(11-20) trigonal Al2 As1 In2 Sb3 surface (P3m1), film thickness 6.6 Å
functional: LDA
electron affinity: 4.43 eV

cubic V (Im-3m), substitutional Ag impurity, substituted fraction x = 1/54
functional: r2SCAN
density of states within about 0.4 eV of the Fermi level: 1.485 states/eV per atom

InGaAl2O6 (C2/c), (001) surface, 10.4 Å film
functional: HSE06
computed smallest direct gap: 3.348 eV

orthorhombic KNbO3, Nb-site Mo, substituted fraction x = 1/6
functional: r2SCAN
lattice constant a: 3.974 Å
lattice constant b: 5.663 Å
lattice constant c: 5.664 Å
mean distance from the doped site to its 6 nearest neighbours: 1.955 Å
change in volume per atom: -2.064 %

(010) orthorhombic Al1 As1 Ga1 Sb1 surface (Pmm2), film thickness 10.5 Å
functional: WC
remark: doubtful: it includes the strain energy of another functional's geometry
surface energy: 0.67 J/m2

orthorhombic CsRb3Pd2H4 (cesium rubidium palladium hydride) (Amm2)
functional: HSE06
formation energy: -0.31 eV/atom

trigonal Hf1 La1 O6 Sb1 (P312)
functional: PBEsol
formation energy: -2.84 eV/atom

rhombohedral CaNi4O8 (calcium nickel oxide) (R-3m), Ni-site As (site 1 of 2), substituted fraction x = 1/8
functional: BEEF-vdW
net spin moment of the cell: 4.962 μB
largest spin moment on one atom: 1.529 μB

monoclinic Sr-Mg-In compound Sr3Mg2In9 (C2/m)
functional: r2SCAN
lattice constant a: 15.23 Å
lattice constant b: 11.02 Å
lattice constant c: 4.846 Å

hexagonal In-Sn compound InSn (P-6m2)
functional: r2SCAN
volume: 26.7 Å³/atom

monoclinic Sc-Zr-Co compound Sc3Zr2Co2 (C2/m)
functional: r2SCAN
formation energy: -0.16 eV/atom

trigonal ZnNbF6 (zinc niobium fluoride) (P312), (11-20) slab, film thickness 10.0 Å
functional: HSEsol
density of states within about 0.2 eV of the Fermi level: 0.552 states/eV per atom

orthorhombic Ba-Sr-Au compound Ba3SrAu6 (Amm2)
functional: r2SCAN
volume: 30.0 Å³/atom

(11-20) CaAl2Si2-type BaMg2As2 surface (P-3m1), film thickness 13.4 Å
functional: HSE06
ionization energy: 4.40 eV

rhombohedral Nb3WC4 (niobium tungsten carbide) (R-3m), (11-20) slab, film thickness 7.8 Å
functional: PBEsol
work function: 4.10 eV

trigonal VPt3S8 (vanadium platinum sulfide) (P-3m1), Pt-site Fe (site 1 of 2), substituted fraction x = 1/9
functional: HSE06
density of states within about 0.4 eV of the Fermi level: 0.165 states/eV per atom
spin polarisation near the Fermi level: 22.20 %
net spin moment of the cell: 4 μB
largest spin moment on one atom: 1.197 μB

monoclinic Lu2Zr2O7 (lutetium zirconium oxide) (C2/m)
functional: r2SCAN
hole mass (harmonic mean over directions): 2.027 m_e

tetragonal Mg-Au-Bi compound Mg2Au3Bi (P4/mmm)
functional: r2SCAN
density of states within about 0.4 eV of the Fermi level: 0.361 states/eV per atom

hexagonal Mn3ZnC2 (manganese zinc carbide) (P63/mmc), neutral vacancy on the Mn sublattice (3-fold site), supercell size: 48 atoms
functional: HSE06
density of states within about 0.4 eV of the Fermi level: 0.259 states/eV per atom
spin polarisation near the Fermi level: -12.26 %
net spin moment of the cell: 56.94 μB
largest spin moment on one atom: 2.898 μB

tetragonal Hf-In-Ga compound Hf4InGa (P4/mcc), neutral interstitial In, 24-site supercell, all Δμ = 0 relative to the elemental phases
functional: r2SCAN+SOC
remark: doubtful: it includes the strain energy of another functional's geometry
formation energy: 3.32 eV

Ti5TaC5 (P-1), neutral C vacancy (site 2 of 3), 33-atom cell, from the pure elements
functional: r2SCAN+rVV10+SOC
remark: doubtful: it includes the strain energy of another functional's geometry
formation energy: 2.43 eV

monoclinic Ag-Zn-Sn compound Ag6Zn6Sn (C2/m)
functional: HISS
density of states within about 0.4 eV of the Fermi level: 0.213 states/eV per atom

orthorhombic C1 Ge8 Si1 (Imm2), neutral vacancy on the Ge sublattice (site 7 of 8), supercell size: 50 atoms
functional: LDA
density of states within about 0.4 eV of the Fermi level: 0.117 states/eV per atom

Ba2CaScTi2O9 (P-3m1)
functional: LDA
computed band gap: 0.00 eV

YNiSiN, (100) film, about 7 Å thick (on the ordered crystal's own axes)
functional: PBEsol
lattice constant a: 3.601 Å
lattice constant b: 8.207 Å
mean distance to the nearest neighbour: 2.008 Å
height between the outermost atoms: 5.774 Å

(10-10) trigonal Pt-Cu compound Pt3Cu2 surface (P-3m1), film thickness 9.4 Å
functional: HISS
computed band gap: 0.00 eV

rhombohedral Pd-Ni compound Pd5Ni (R32), Pd-site Co (next to 3 Ni and 9 Pd), substituted fraction x = 1/20
functional: HSE06
density of states within about 0.4 eV of the Fermi level: 0.600 states/eV per atom
spin polarisation near the Fermi level: -53.91 %
net spin moment of the cell: 12.14 μB
largest spin moment on one atom: 2.401 μB

Nb, substitutional Pt impurity, substituted fraction x = 1/32
functional: PBEsol
substitution energy: -1.80 eV

Hf2ZrS3Se3 (P31m), neutral Cu interstitial, 27-atom cell
functional: LDA
remark: doubtful
net spin moment of the cell: 0.000 μB
largest spin moment on one atom: 0.000 μB

Zr6C2N (P-31m), Ti substituting for Zr, 1 in 18
functional: r2SCAN
remark: doubtful: the cells may differ in a second way, such as a distortion that only some of them made, so their differences needn't come from the stated change
density of states within about 0.4 eV of the Fermi level: 0.717 states/eV per atom

cubic Ba2YAuO6 (barium yttrium gold oxide) (Fm-3m), neutral vacancy on the O sublattice, 40-site supercell, all Δμ = 0 relative to the elemental phases
functional: r2SCAN
formation energy: 1.74 eV

orthorhombic SrRuO3 (strontium ruthenium oxide) (Imma)
functional: SCAN
net magnetic moment: 0.00 μB/atom
expt.: SrRuO3 (orthorhombic perovskite, Pnma): saturation moment per atom = 0.28 μB